formula  symmetry  method  real relative permittivity (n² − k²) at 633 nm  ε″(633 nm)
Pd8GaSb2  C2/m  DFT (r2SCAN)  -5.8  19
MgCoZn2  I4/mmm  DFT (r2SCAN)  8.5  27
Mg5Zr  P4/mmm  DFT (r2SCAN)  -28  30
Mg2Ag8Au  C2/m  DFT (r2SCAN)  -18  3.5